Simulation summary

crystal & symmetry & method & lowest ω$_{opt}$(Γ) (< 0 if imaginary) [cm^-1] \\
\hline
AlC$_4$SiV$_6$ & P$\bar{6}$m2 & PET-OMat-S (machine-learned potential) & 87.70 \\